## Al1 Br12 In3 in C2, No. 5
HSE06+D3 results
average distance from In to its 6 nearest neighbors: 2.685 angstrom
average distance from Al to its 6 nearest neighbors: 2.511 angstrom

## Ge3 Se1 Sn2 Te4 in Imm2, No. 44
DFT (PBEsol) results
lattice parameter a: 4.211 angstrom
unit-cell edge length b: 5.998 angstrom
c-axis lattice parameter: 21.50 angstrom
density: 6.389 g/cm^3
mean nearest-neighbour distance: 2.880 angstrom
shortest interatomic distance d_min: 2.711 angstrom

## Mg2Pd in I4/mcm, (101) surface, 6.3 Å film
MS-PBEl results
remark: doubtful
density of states within about 0.2 eV of the Fermi energy: 0.409 states/eV per atom

## Li2UBr6 in C2/m, (010) surface, 11.7 Å film
PBEsol+U results
remark: doubtful: it includes the strain energy of another functional's geometry
surface formation energy: 0.06 J m⁻²

## tin(II) telluride in Pnma, No. 62, freestanding sheet, 1-layer slab
r2SCAN+rVV10 results
mean nearest-neighbour distance: 2.895 angstrom
vertical distance between the top and bottom atoms: 3.026 angstrom
lattice parameter a: 4.493 angstrom
unit-cell edge length b: 4.618 angstrom

## Au1 Bi1 Pd2 (110) surface in Fm-3m, No. 225, 4.6 Å slab
HISS results
calculated VBM–CBM gap: 0.00 eV

## Al6 Rh1 Zn2 in P31m, No. 157
r2SCAN+D3(BJ) results
density of states within about 0.4 eV of the Fermi energy: 0.327 states/eV per atom

## As4 Be1 Mg1 Si2 in I-4, No. 82, tin on the silicon site (site 2 of 2), substituted fraction x = 1/16
DFT (PBEsol) results
substitution energy E_sub: 0.02 eV

## Ni1 Ru1 Sc1 Zn1 in F-43m, No. 216
DFT (PBEsol) results
density of states within about 0.4 eV of the Fermi energy: 0.700 states/eV per atom

## Sc5ZrP6 in C2/m, (010) surface, 5.6 Å film
DFT (PBEsol) results
surface formation energy: 1.76 J m⁻²

## Ag1 Cu2 Ga1 Sc4 in R-3m, No. 166
N12 results
calculated VBM–CBM gap: 0.00 eV

## Al1 Cu1 Rh2 in P4/mmm, No. 123, neutral antisite copper on the rhodium sublattice, relative to the pure elements, supercell of 32 atoms
HSE06 hybrid DFT results
remark: doubtful: it includes the strain energy of another functional's geometry
ΔE_f: 0.50 eV

## Sn1 Te8 Zr3 in P63mc, No. 186, neutral antisite tin on the tellurium sublattice (site 4 of 4), calculated in a cell of 24 atoms
HSE06 hybrid DFT results
density of states within about 0.4 eV of the Fermi energy: 0.282 states/eV per atom

## Al9 Ba1 Fe2 in P6/mmm, No. 191, neutral boron interstitial, calculated in a cell of 24 atoms
DFT-LDA results
density of states within about 0.4 eV of the Fermi energy: 0.364 states/eV per atom

## Ag1 Al15 Ni2 Ti3 in Cm, No. 8
EAM (force field) results
remark: doubtful: it relaxed to a cell whose proportions differ from the given one's by over 8%
transverse sound velocity v_t of the polycrystalline aggregate: 2.731 km s⁻¹
θ_D from elastic constants: 358.9 K

## Cd4 S3 Te1 (010) surface in Cm, No. 8, 8.5 Å slab
r2SCAN meta-GGA results
conduction band minimum below the vacuum level: 3.97 eV

## SnGe9Si6 in R3m, neutral Sn-on-Si antisite (site 5 of 6), 48-atom cell, from the pure elements
r2SCAN meta-GGA results
ΔE_f: 0.20 eV

## Au1 Pt2 Zn6 (010) surface in C2/m, No. 12, 3.8 Å slab
DFT (PBEsol) results
surface formation energy: 1.29 J m⁻²

## In2AlSb3 in Pmmn, (010) surface, 11.7 Å film
r2SCAN-L results
vacuum work function: 4.11 eV

## Cd5 S2 Se3 in C2, No. 5, neutral oxygen interstitial, relative to the pure elements, supercell of 40 atoms
MACE-MPA-0 (machine-learned potential) results
ΔE_f: -0.23 eV

## L12 ScIr3 in Pm-3m, No. 221, neutral scandium-site vacancy, calculated in a cell of 32 atoms
DFT (PBEsol) results
density of states within about 0.4 eV of the Fermi energy: 0.931 states/eV per atom

## Co1 Ir2 Ru1 in I-4m2, No. 119, neutral ruthenium-site vacancy, calculated in a cell of 32 atoms
HSE06 hybrid DFT results
density of states within about 0.4 eV of the Fermi energy: 0.618 states/eV per atom
spin polarization near the Fermi level: -0.98 %
total spin moment m_s of the cell: 21.77 μB
largest on-site spin moment: 2.322 μB

## Cu1 Ge2 Mn1 Sr1 (100) surface in I-4m2, No. 119, 6.3 Å slab
HSE06 hybrid DFT results
remark: doubtful
spin polarization near the Fermi level: 42.85 %

## Ga2 Ge1 Pd8 in Immm, No. 71
DFT (PBEsol) results
density of states within about 0.4 eV of the Fermi energy: 0.444 states/eV per atom